Within r2SCAN, a single interstitial K atom in a-Al2O3 (net charge +1, mean of per-cell minimum-energy sites) (remark: this method missed its lab check; a learned potential made the glass) is found to have a dNN of K of 2.54 angstrom.
an additional potassium atom in an amorphous Si-rich SiN:H matrix with 13 atomic percent hydrogen (net charge +1, mean of per-cell minimum-energy sites) was studied in r2SCAN (remark: this method missed its lab check; the glass is a bond-switching model), where its dNN of K equals 2.44 angstrom.
Within r2SCAN, a single interstitial K atom in a-Al3O3N (net charge +1, mean of per-cell minimum-energy sites) (remark: this method missed its lab check; a learned potential made the glass) is found to have a dNN of K of 2.48 angstrom.